Calculated properties

Y2Co(SO4)2(TeO3)2 [P-1]
functional: r2SCAN+U
Y-site Vzz: -2.60 ×10²¹ V/m²
EFG asymmetry (Y): 0.85
Co-site Vzz: 10.4 ×10²¹ V/m²
EFG asymmetry (Co): 0.39
magnitude of the Co quadrupole coupling constant: 106 MHz
Co NQR frequency ν_NQR (highest line): 22.4 MHz

Sn4AsSeS2 [P2/m]
functional: r2SCAN+rVV10
As-site Vzz: 2.41 ×10²¹ V/m²
EFG asymmetry (As): 0.13
magnitude of the As quadrupole coupling constant: 18.1 MHz
As NQR frequency ν_NQR (highest line): 9.08 MHz
Se-site Vzz: 1.74 ×10²¹ V/m²
EFG asymmetry (Se): 0.63

LuHSe [P-6m2]
functional: DFT-r2SCAN
Lu-site Vzz: 6.66 ×10²¹ V/m²
EFG asymmetry (Lu): 0.00
magnitude of the Lu quadrupole coupling constant: 562 MHz
Lu NQR frequency ν_NQR (highest line): 120 MHz
H-site Vzz: -0.52 ×10²¹ V/m²
EFG asymmetry (H): 0.00

Sc2MnInC [P4/mmm]
functional: DFT-r2SCAN
C-site Vzz: 0.32 ×10²¹ V/m²
EFG asymmetry (C): 0.00

NbW2B4 [Immm]
functional: DFT-r2SCAN
Nb-site Vzz: 2.84 ×10²¹ V/m²
EFG asymmetry (Nb): 0.24
magnitude of the Nb quadrupole coupling constant: 22.0 MHz
Nb NQR frequency ν_NQR (highest line): 3.65 MHz
W-site Vzz: 7.90 ×10²¹ V/m²
EFG asymmetry (W): 0.43

Cs2MnPo2 [Ibam]
functional: r2SCAN+rVV10
Cs-site Vzz: -2.85 ×10²¹ V/m²
EFG asymmetry (Cs): 0.42
magnitude of the Cs quadrupole coupling constant: 0.237 MHz
Cs NQR frequency ν_NQR (highest line): 0.050 MHz
Mn-site Vzz: -0.94 ×10²¹ V/m²
EFG asymmetry (Mn): 0.91

CsMgInAs2 [C2/m]
functional: r2SCAN+rVV10
Cs-site Vzz: 7.58 ×10²¹ V/m²
EFG asymmetry (Cs): 0.75
magnitude of the Cs quadrupole coupling constant: 0.629 MHz
Cs NQR frequency ν_NQR (highest line): 0.127 MHz
Mg-site Vzz: 0.93 ×10²¹ V/m²
EFG asymmetry (Mg): 0.39

Y3VB7 [Cmcm]
functional: DFT-r2SCAN
V-site Vzz: 4.42 ×10²¹ V/m²
EFG asymmetry (V): 0.17
magnitude of the V quadrupole coupling constant: 5.55 MHz
V NQR frequency ν_NQR (highest line): 1.19 MHz

MgNiPt2 [P4/mmm]
functional: DFT-r2SCAN
Mg-site Vzz: -0.04 ×10²¹ V/m²
EFG asymmetry (Mg): 0.00
magnitude of the Mg quadrupole coupling constant: 0.212 MHz
Mg NQR frequency ν_NQR (highest line): 0.063 MHz
Ni-site Vzz: 6.01 ×10²¹ V/m²
EFG asymmetry (Ni): 0.00

Rb2HfSeS2 [Cmcm]
functional: r2SCAN+rVV10
Rb-site Vzz: 3.19 ×10²¹ V/m²
EFG asymmetry (Rb): 0.97
magnitude of the Rb quadrupole coupling constant: 10.3 MHz
Rb NQR frequency ν_NQR (highest line): 5.91 MHz
Hf-site Vzz: 14.1 ×10²¹ V/m²
EFG asymmetry (Hf): 0.43

Ba2Ta3WO12 [R-3m]
functional: r2SCAN+U
Ba-site Vzz: -1.75 ×10²¹ V/m²
EFG asymmetry (Ba): 0.00
magnitude of the Ba quadrupole coupling constant: 9.99 MHz
Ba NQR frequency ν_NQR (highest line): 4.99 MHz
Ta-site Vzz: -12.2 ×10²¹ V/m²
EFG asymmetry (Ta): 0.09

Ag2PbSnBr6 [R-3]
functional: r2SCAN+rVV10
Br-site Vzz: 13.5 ×10²¹ V/m²
EFG asymmetry (Br): 0.28
magnitude of the Br quadrupole coupling constant: 101 MHz
Br NQR frequency ν_NQR (highest line): 51.2 MHz

LaBi7Ti6O24 [P1]
functional: DFT-r2SCAN
La-site Vzz: 6.05 ×10²¹ V/m²
EFG asymmetry (La): 0.19
magnitude of the La quadrupole coupling constant: 30.1 MHz
La NQR frequency ν_NQR (highest line): 6.43 MHz

PtCuAl [C2/m]
functional: DFT-r2SCAN
Al-site Vzz: 0.79 ×10²¹ V/m²
EFG asymmetry (Al): 0.70
magnitude of the Al quadrupole coupling constant: 2.81 MHz
Al NQR frequency ν_NQR (highest line): 0.780 MHz

BaZnSbF [P4/nmm]
functional: DFT-r2SCAN
Ba-site Vzz: 3.88 ×10²¹ V/m²
EFG asymmetry (Ba): 0.00
magnitude of the Ba quadrupole coupling constant: 22.1 MHz
Ba NQR frequency ν_NQR (highest line): 11.1 MHz
Zn-site Vzz: -1.27 ×10²¹ V/m²
EFG asymmetry (Zn): 0.00

LaAg2GeSi [I4mm]
functional: DFT-r2SCAN
Ge-site Vzz: 4.44 ×10²¹ V/m²
EFG asymmetry (Ge): 0.00
magnitude of the Ge quadrupole coupling constant: 21.0 MHz
Ge NQR frequency ν_NQR (highest line): 3.51 MHz
Si-site Vzz: 1.91 ×10²¹ V/m²
EFG asymmetry (Si): 0.00

Tl4CoBr6 [Cc]
functional: r2SCAN+U+rVV10
Co-site Vzz: 2.07 ×10²¹ V/m²
EFG asymmetry (Co): 0.91
magnitude of the Co quadrupole coupling constant: 21.0 MHz
Co NQR frequency ν_NQR (highest line): 4.11 MHz

ScZr4Ti [C2/c]
functional: DFT-r2SCAN
Sc-site Vzz: -2.54 ×10²¹ V/m²
EFG asymmetry (Sc): 0.46
magnitude of the Sc quadrupole coupling constant: 13.5 MHz
Sc NQR frequency ν_NQR (highest line): 2.84 MHz
Ti-site Vzz: 4.38 ×10²¹ V/m²
EFG asymmetry (Ti): 0.21

NbMo2Te4Se2 [R3m]
functional: r2SCAN+rVV10
Nb-site Vzz: -7.55 ×10²¹ V/m²
EFG asymmetry (Nb): 0.02
magnitude of the Nb quadrupole coupling constant: 58.4 MHz
Nb NQR frequency ν_NQR (highest line): 9.73 MHz

Er2NiAs2 [P63/mmc]
functional: DFT-r2SCAN
Ni-site Vzz: 3.43 ×10²¹ V/m²
EFG asymmetry (Ni): 0.00
magnitude of the Ni quadrupole coupling constant: 13.4 MHz
Ni NQR frequency ν_NQR (highest line): 6.71 MHz

Ti3NbAu2C2 [P3m1]
functional: DFT-r2SCAN
Nb-site Vzz: 5.52 ×10²¹ V/m²
EFG asymmetry (Nb): 0.00
magnitude of the Nb quadrupole coupling constant: 42.7 MHz
Nb NQR frequency ν_NQR (highest line): 7.12 MHz

C12H12N2O2S [P-1]
functional: r2SCAN+rVV10
S-site Vzz: 18.0 ×10²¹ V/m²
EFG asymmetry (S): 0.81
magnitude of the S quadrupole coupling constant: 30.2 MHz
S NQR frequency ν_NQR (highest line): 16.7 MHz

BaPt(AsO4)2 [C2/m]
functional: DFT-r2SCAN
Ba-site Vzz: -16.3 ×10²¹ V/m²
EFG asymmetry (Ba): 0.08
magnitude of the Ba quadrupole coupling constant: 93.0 MHz
Ba NQR frequency ν_NQR (highest line): 46.5 MHz
As-site Vzz: -7.18 ×10²¹ V/m²
EFG asymmetry (As): 0.02

Zr6NiZn2 [P-62m]
functional: DFT-r2SCAN
Ni-site Vzz: 8.42 ×10²¹ V/m²
EFG asymmetry (Ni): 0.00
magnitude of the Ni quadrupole coupling constant: 33.0 MHz
Ni NQR frequency ν_NQR (highest line): 16.5 MHz
Zn-site Vzz: 6.41 ×10²¹ V/m²
EFG asymmetry (Zn): 0.00

BaTiSi2O7 [C2]
functional: DFT-r2SCAN
Ba-site Vzz: -17.8 ×10²¹ V/m²
EFG asymmetry (Ba): 0.92
magnitude of the Ba quadrupole coupling constant: 101 MHz
Ba NQR frequency ν_NQR (highest line): 57.4 MHz
Ti-site Vzz: -6.66 ×10²¹ V/m²
EFG asymmetry (Ti): 0.21

CaLa2PtO6 [P21/c]
functional: DFT-r2SCAN
Ca-site Vzz: -0.62 ×10²¹ V/m²
EFG asymmetry (Ca): 0.49
magnitude of the Ca quadrupole coupling constant: 0.610 MHz
Ca NQR frequency ν_NQR (highest line): 0.128 MHz
La-site Vzz: -12.7 ×10²¹ V/m²
EFG asymmetry (La): 0.26

Ga2ZrF6 [C2/m]
functional: r2SCAN+rVV10
Ga-site Vzz: -5.98 ×10²¹ V/m²
EFG asymmetry (Ga): 0.23
magnitude of the Ga quadrupole coupling constant: 24.7 MHz
Ga NQR frequency ν_NQR (highest line): 12.5 MHz
Zr-site Vzz: -1.65 ×10²¹ V/m²
EFG asymmetry (Zr): 0.83

Y2RuIn3 [P63/mmc]
functional: DFT-r2SCAN
Y-site Vzz: 4.70 ×10²¹ V/m²
EFG asymmetry (Y): 0.00
Ru-site Vzz: 1.29 ×10²¹ V/m²
EFG asymmetry (Ru): 0.00
magnitude of the Ru quadrupole coupling constant: 14.3 MHz
Ru NQR frequency ν_NQR (highest line): 4.30 MHz

La2InN3 [C2/c]
functional: DFT-r2SCAN
In-site Vzz: 4.55 ×10²¹ V/m²
EFG asymmetry (In): 0.98
magnitude of the In quadrupole coupling constant: 84.9 MHz
In NQR frequency ν_NQR (highest line): 13.0 MHz

Sc3Cu3Bi4 [I-43d]
functional: DFT-r2SCAN
Sc-site Vzz: 1.57 ×10²¹ V/m²
EFG asymmetry (Sc): 0.00
magnitude of the Sc quadrupole coupling constant: 8.33 MHz
Sc NQR frequency ν_NQR (highest line): 1.78 MHz
Cu-site Vzz: 0.76 ×10²¹ V/m²
EFG asymmetry (Cu): 0.00

HgScI3 [C2/m]
functional: r2SCAN+rVV10
Sc-site Vzz: -0.37 ×10²¹ V/m²
EFG asymmetry (Sc): 0.22
magnitude of the Sc quadrupole coupling constant: 1.97 MHz
Sc NQR frequency ν_NQR (highest line): 0.420 MHz

EuReN3 [C2/c]
functional: DFT-r2SCAN
Re-site Vzz: 11.1 ×10²¹ V/m²
EFG asymmetry (Re): 0.66
magnitude of the Re quadrupole coupling constant: 520 MHz
Re NQR frequency ν_NQR (highest line): 145 MHz